Simulation summary

LAK with a full core hole on r2SCAN geometries predicts that the O atom (of those within 4 Å) whose 1s level changes most at an O vacancy (charge 0) in amorphous In-Ga-Zn-O (In:Ga:Zn = 2:1:1) (remark: such values missed their lab check; a learned potential made the glass; some sites may ionize in a larger cell; some sites include a lasting rearrangement of the glass) has an O K-edge XAS onset energy averaged over 33 sites (at a cross section of 0.25 Mb, broadened by 1 eV, aligned to the experimental ZnO peak) of 531.36 eV, a minimum O K-edge absorption onset over 33 sites (cross-section threshold 0.25 Mb, 1 eV broadening, calibrated to the measured ZnO peak) of 530.45 eV, a photon energy at which the O K-edge absorption cross-section rises to 0.25 Mb (highest of 33 sites, 1 eV broadening, calibrated on the experimental ZnO peak) of 532.21 eV, a 1σ scatter of the O K-edge XAS onset over 33 sites of 0.39 eV, an average O K-edge NEXAFS onset energy (4 sites each bonded to 2 In and 1 Ga, 0.25 Mb cross-section criterion, 1 eV broadening, aligned using the experimental ZnO peak) of 531.71 eV and a ⟨E_onset⟩ of the O K edge (mean of 6 sites coordinated to 2 In + 1 Ga + 1 Zn, σ_abs = 0.25 Mb, broadening 1 eV, aligned to exp. ZnO peak) of 531.65 eV.
rev-vdW-DF2//r2SCAN+rVV10 predicts that the etch step (*N)SiF3 + PF3(g) → *N(PF2) + SiF4(g) (PF3 breaking the last Si-N back bond; once the site has reacted with 2 HF) on β-Si3N4(0001) with 6.0 NH2 and 6.0 NH per nm² (1.50 nm² cell) (remark: not checked against measurements) has an energy change on adsorption of the intact reactant (negative if bound) of -0.28 eV, a relative energy of the separated products (separated reactants = 0) of 0.04 eV, an energy of the separated products relative to the separated reactants for the best site found of -0.16 eV and an energy of the adsorbed products relative to the separated reactants of -0.13 eV.
RPBE gives a 5-atom Zn cluster on Cu(111) (unreacted with the surface) (remark: the same calculation in r2SCAN+rVV10 missed its lab check; a larger cell may hold a lower, longer shape) an E(heaped or upright) − E(flat-lying) of 0.07 eV.
RPBE on rescaled rev-vdW-DF2 geometries predicts that Sn in place of one Ru atom 2.1 Å below the Al/Ru-terminated RuAl(110) surface (remark: the same calculation in rev-vdW-DF2 missed its lab check on pure metals) has a substitutional defect formation energy with chemical potentials from solid α-Sn and solid Ru of 1.00 eV and an energy of segregation from the corresponding site 4.2 Å deep to this site (negative if favorable) of -0.48 eV.
HSE06 on r2SCAN geometries gives an O atom (bonded to 1 In and 2 Ga at 1.87 to 2.16 Å) in amorphous indium-gallium oxide (1:1 In:Ga) (quenched, defect-free, sample ID 5) (remark: such values missed their lab check; a learned potential made the glass) an electric quadrupole coupling constant C_Q of the O-17 nucleus of 5.95 MHz.
optB88-vdW//rev-vdW-DF2 predicts that the dissociation of Si₃H₈* into SiH₃SiH₂* and SiH₃* on the Si-terminated NiSi₂(111) slab precovered by CH₂CHCH₂ at 5.2 per nm² (1.15 nm² of surface per periodic cell) (remark: the same calculation in rev-vdW-DF2 missed its lab check on clean surfaces' barriers; the surface itself rearranges; the layer has a lower arrangement that the search missed; the search may have missed a lower arrangement of the layer; no saddle, and the path may rise further) has a barrier along the proposed path, relative to the adsorbed reactant of 2.99 eV.
GGA-PBEsol gives the band of the symmetric C-O stretch of O bonded to C and Hf (mixed with the C-C stretch of C bonded to C and two O; one mode per cell) at the reacting site after the step OH* + CF3COOH → O2CCF3* + H2O on hydroxylated monoclinic HfO₂(-111) with terminal and bridging OH densities of 2.3 and 2.3 nm⁻² respectively (cell covering 1.3 square nanometres) (remark: the product may have lower forms) a mean length of the bonds involved in the stretch of 1.264 Å.
rev-vdW-DF2 predicts that adsorbed CH₃CH₂O on Ru(0001) with preadsorbed Cl at 5.9 atoms/nm² (1.02 nm² of surface per periodic cell) (remark: this method missed its lab check on clean surfaces) has a formation energy taking CH₄(g), H₂O(g) and H₂(g) as reference states of 1.15 eV and a change in adsorbate binding energy from the clean surface (positive = weakened, negative = strengthened) of 0.44 eV.